First-principles data

* Na3Ba3AsSb2 (space group P-62m): revTPSS calculated band gap 0.74 eV
* (100) Hg$_5$S$_2$Se$_2$Te surface (space group I$\bar{4}$m2), 8.7 Å thick film: DFT-LDA ionization energy 5.31 eV
* Pt$_3$NiO$_8$, neutral Ni on the Pt site (Ni$_\text{Pt}$) in a sheet, periodic cell with 36 atoms: BEEF-vdW calculated widest gap near the Fermi level 0.653 eV, calculated gap between filled and empty levels 0.653 eV
* Bi$_4$Se$_3$O$_4$ (space group Amm2), Sn incorporated on the Bi sublattice (Sn$_\text{Bi}$) (site 1 of 3), 8.33% Sn doping: DFT (PBEsol) (remark: doubtful) net spin moment of the cell 0.300 μB, largest spin moment on one atom 0.031 μB
* LiBeN (space group P21/c), (001) surface, 7.1 Å film: DFT (r2SCAN) electron affinity 3.25 eV
* ZrNiSi (space group P4/nmm): hybrid DFT (HSE06) calculated band gap 0.00 eV
* In$_3$N$_2$P (space group P1), neutral In self-interstitial (In$_\text{i}$), 24-site supercell, all Δμ = 0 relative to the elemental phases: rev-vdW-DF2 (remark: doubtful: it includes the strain energy of another functional's geometry) formation energy 3.52 eV
* Sn$_6$SSe$_5$ (space group C2/m): PET-OMat-S (machine-learned potential) (remark: without LO-TO splitting) highest zone-center phonon 149 cm⁻¹
* (100) Y$_3$GeTe$_2$ surface (space group Immm), 8.4 Å thick film: SOGGA work function 3.39 eV
* TaNb3C2N2 (space group P-6m2), neutral C interstitial, 32-atom cell: rev-vdW-DF2 density of states within about 0.4 eV of the Fermi level 0.316 states/eV per atom
* MgTa2Se2S2 (space group Pnnm): PET-MAD-S 1.6+D3(BJ) (machine-learned potential) volume 19.1 Å³ per atom
* Mg$_3$Y$_3$IrCuZn (space group P3), neutral Mg on the Y site (Mg$_\text{Y}$), periodic cell with 27 atoms: DFT (PBEsol) density of states within about 0.4 eV of the Fermi level 0.718 states/eV per atom
* (100) Sr$_2$HfS$_4$ surface (space group Pbam), 14.6 Å thick film: DFT (PBEsol) electron affinity 3.63 eV
* 2H-WSe$_2$ (space group P6$_3$/mmc), Ni incorporated on the W sublattice (Ni$_\text{W}$), site fraction 1/18: r2SCAN+rVV10 net spin moment of the cell 4 μB, largest spin moment on one atom 1.274 μB
* LaGa$_3$ (space group C2/m): r2SCAN+D4 density of states within about 0.2 eV of the Fermi level 0.205 states/eV per atom
* NpB$_{12}$ (space group Fm$\bar{3}$m): rMS-RPBEl density of states within about 0.4 eV of the Fermi level 0.377 states/eV per atom, spin polarisation near the Fermi level 51.72 %, largest spin moment on one atom 2.948 μB